Simulation summary

* CoTe (P63/mmc): r2SCAN calculated E_gap 0.00 eV
* Zn₄SeS₃ (P-43m): HSE06 calculated E_gap 3.11 eV
* B2NAs (P-4m2), +2% biaxial strain in the (001) plane, other dimensions held: HSE06 calculated E_gap 0.86 eV
* InCuAu (F-43m): r2SCAN calculated E_gap 0.00 eV
* Bi₂La₃Sr (Immm): r2SCAN calculated E_gap 0.00 eV
* PbSiGe₂ (P-4m2): PBEsol calculated E_gap 0.00 eV
* MoHf₃N₄ (P-6m2), using the Hf₃ZrN₄ cell parameters: PBE+SOC calculated E_gap 0.00 eV
* InSc₂N₃ (P-3m1): r2SCAN0 calculated E_gap 3.18 eV